Simulation summary

HSE06 predicts that chalcopyrite ZnSnAs2 has an effective mass of electrons of 0.04 m_e.
rSCAN predicts that AlS (I4/mmm) (remark: doubtful: it includes the strain energy of another functional's geometry) has a formation enthalpy of -0.86 eV per atom.